Calculated properties

HfAl2BaO6 (space group I-42m)
functional: PBEsol
computed E_g: 3.34 eV

ordered Al0.5Ga0.5As0.5P0.5 (space group Pmm2), -2.4% isotropic strain within the (010) plane
functional: PBE+D3(BJ)
computed E_g: 1.08 eV